DFT results

compound & case & functional & remark & shortest bond from adsorbate Mo to surface W [Å] \\
\hline
MoCl$_{5}$(ads) on clean W(110) & adsorbed as the whole molecule, 0.88 per square nanometre & rev-vdW-DF2 & at best metastable, as a reacted form is lower in r2SCAN+rVV10 & 2.60 \\